Computed values

rev-vdW-DF2 gives the band of the Si-O stretch of OH bonded to Si (mixed with the bend of OH bonded to Si; motion of the slab's own bonds; the higher in wavenumber of 2 such; one mode per cell) at the reacting site after the step O-HfCl2(OH)* + H2O → O-HfCl(OH)2* + HCl (earlier: HfCl4 binds at O-H and loses Cl as HCl, then H2O replaces the grafted group's Cl with OH, releasing HCl) on α-cristobalite SiO2(101) with 4.9 single silanols per nm² (1.6 nm² cell) (remark: such values missed their lab check in r2SCAN+rVV10; the product may have lower forms) a harmonic wavenumber of 984 cm-1.
rev-vdW-DF2 gives the band of the N-H stretch of hydrogen-bonded NH bonded to Hf and Si (one mode per cell) at the reacting site after the step N-H* + HfCl4 → N-HfCl3* + HCl on β-Si3N4(10-10) functionalized with NH2 at 4.5/nm² and NH at 4.5/nm² (supercell cross-section 1.3 nm²) (remark: such values missed their lab check in r2SCAN+rVV10; the product may have lower forms) a harmonic wavenumber of 3285 cm-1.
r2SCAN+rVV10 gives the band of the umbrella of CH3 bonded to C (mixed with the wag of CH2 bonded to C and N; 2 modes per cell) at the reacting site before the step O-SiH2(NEt2)* + H2O → O-SiH2(OH)* + HNEt2 (earlier: SiH2(NEt2)2 binds at O-H and loses NEt2 as HNEt2) on a-InGaZnO4 surface at a coverage of 6.9 OH/nm² (supercell cross-section 1.2 nm²) (remark: such values missed their lab check in r2SCAN+rVV10; one small patch, and a learned potential made the glass) a harmonic wavenumber (intensity-weighted mean) of 1391 cm-1.
GGA-PBEsol predicts that the band of the skeletal bend at C bonded to three C and Ru (the 2nd highest in wavenumber of 3 such; 2 modes per cell) at the reacting site after the step Ru(dmbd)(CO)3 → Ru(dmbd)(CO)2* + CO* (dmbd = 2,3-dimethylbutadiene) on Mo(110) with no preadsorbed species (supercell cross-section 1.1 nm²) (remark: such values missed their lab check in r2SCAN+rVV10; the product may have lower forms) has a harmonic wavenumber (intensity-weighted mean) of 488 cm-1.
GGA-PBEsol gives the band of the O-H stretch of hydrogen-bonded OH bonded to two Al and Hf (the higher in wavenumber of 2 such; one mode per cell) at the reacting site after the step O-H* + Hf(OMe)4 → O-Hf(OMe)3* + MeOH on α-Al2O3(0001) (hydroxylated, bridging OH: 15.3 nm⁻²) (supercell cross-section 1.4 nm²) (remark: such values missed their lab check in r2SCAN+rVV10; the product may have lower forms) a harmonic wavenumber of 3582 cm-1.